DFT results

Formula & Space group & System & Theory & Result \\
\hline
wolfram & Im-3m & Fe solute substituting for W at the 71° mixed dislocation with Burgers vector 1/2⟨111⟩, Burgers vector b = 1/2⟨111⟩, ξ = ⟨111⟩, glide on (110), linear defect density of 1 per 8.2 Å & GGA-PBEsol & Fe nearest-neighbour distance at the dislocation core 2.39 Å; q_Löwdin(Fe) at the dislocation core 0.36 e; Hirshfeld magnetic moment of Fe at the dislocation core 0.81 μ_B; distance r from the core center, most stable site 1.4 Å; percentage excess in Voronoi volume at its preferred site in the pristine core -3.1 % \\
SiC & F-43m & Fe on Si's site at the C core of the 90° Shockley partial, Burgers vector 1/6⟨112⟩, line along ⟨110⟩, glide plane (111), core structure: glide set, with the double-period reconstruction, one defect per 12.3 Å of line & r²SCAN & shortest interatomic distance from Fe in the bulk crystal (charge state -1) 2.00 Å; q_Löwdin(Fe), bulk, defect charge -1 1.36 e; local magnetic moment of Fe in the bulk host, charge state -1 (Hirshfeld partitioning) 3.64 μ_B \\